PBEsol gives a neutral Ba monovacancy in rhombohedral Ba2OS [R-3m] (28-site supercell) a mean outward shift of the defect site's first shell of neighbours of 0.299 Å and a largest shift of a host atom of 0.436 Å.

r2SCAN+D3(BJ) predicts that a neutral W vacancy (next to 3 S and 3 Se) in WSeS [P-6m2] (36-atom cell) has a mean outward shift of the defect site's first shell of neighbours of 0.014 Å and a largest shift of a host atom of 0.146 Å.

PBE gives a neutral Ta vacancy in TaW2Mo2N5 [P-6m2] (40-atom cell) a mean outward shift of the defect site's first shell of neighbours of 0.057 Å and a largest shift of a host atom of 0.119 Å.

PBEsol gives a neutral Sn monovacancy in orthorhombic ordered Sn0.5Ge0.5O2 [Cmmm] (24-site supercell) a mean outward shift of the defect site's first shell of neighbours of 0.047 Å and a largest shift of a host atom of 0.156 Å.